{"formula": "orthorhombic lead chloride", "case": "(100)-oriented surface, 11.3 Å thick layer", "xc": "WC", "electron affinity [eV]": 2.70}
{"formula": "B1 lead sulfide", "case": "(001)-oriented surface, 14.7 Å thick layer", "xc": "PW91", "remark": "doubtful: it includes the strain energy of another functional's geometry", "surface energy [J/m2]": 0.19}
{"formula": "2H-tin disulfide", "case": "ultrathin sheet, N = 4 layers", "xc": "PBE+D3(BJ)", "mean distance to the nearest neighbour [Å]": 2.583, "height between the outermost atoms [Å]": 20.43, "mean spacing of the layers [Å]": 5.823}
{"formula": "monoclinic CoNiSi4", "sg": "C2/m, monoclinic", "case": "(100)-oriented surface, 6.2 Å thick layer", "xc": "PBE", "remark": "doubtful", "density of states within about 0.2 eV of the Fermi level [states/eV per atom]": 0.231}